First-principles data

r2SCAN meta-GGA predicts that the (0 0 1) B11BeSc2Y2Zr2 surface (space group Pm, #6) has a surface energy γ of 2.54 J m-2.
r2SCAN meta-GGA gives the (111) surface of CsMgBi (space group P213) (remark: may be polar) a surface energy γ of 0.32 J m-2.
r2SCAN meta-GGA predicts that the (3 2 1) CoGa4Ru3 surface (space group Im-3m, #229) has a surface energy γ of 1.94 J m-2.
r2SCAN meta-GGA gives the (0 3 1) OSc surface (space group Pmmn, #59) a surface energy γ of 0.98 J m-2.
r2SCAN+rVV10 predicts that the (114) surface of LaOsGe3 (space group I4mm) has a surface energy γ of 1.56 J m-2.
r2SCAN meta-GGA predicts that the (3 1 1) Ba2MgO6Ta surface (space group Fm-3m, #225) has a surface energy γ of 0.91 J m-2.
r2SCAN meta-GGA gives the (1 0 0) Al2Cs4O6 surface (space group C2, #5) a surface energy γ of 0.12 J m-2.
r2SCAN meta-GGA predicts that the (3 1 -1) C2MoTi surface (space group C2/m, #12) has a surface energy γ of 1.38 J m-2.
r2SCAN meta-GGA predicts that the (0001) MgO6PtTe surface (space group P-31c, #163) has a surface energy γ of 0.71 J m-2.
r2SCAN meta-GGA gives the (1 1 1) Al4Fe8MnTa3 surface (space group Pm-3m, #221) (remark: may be polar) a surface energy γ of 2.80 J m-2.
r2SCAN+rVV10 gives the (1 1 0) Ag3S2Se2Ta surface (space group Pmn2_1, #31) a surface energy γ of 0.25 J m-2.
r2SCAN+rVV10 predicts that the (0 1 0) Be13Cu2Te14 surface (space group P222_1, #17) has a surface energy γ of 0.66 J m-2.
r2SCAN meta-GGA gives the (0001) Cd2CsInTe4 surface (space group P3_121, #152) (remark: perhaps lowered by a distortion) a surface energy γ of 0.22 J m-2.
r2SCAN meta-GGA gives the (0 0 1) Mn3Ni2Zn surface (space group P4/mmm, #123) a surface energy γ of 1.44 J m-2.
r2SCAN meta-GGA predicts that the (110) surface of Cd2AuAlS4 (space group I-42m) has a surface energy γ of 0.40 J m-2.
r2SCAN meta-GGA gives the (1 2 0) Ag5Au5Rb2 surface (space group Pmmm, #47) a surface energy γ of 0.68 J m-2.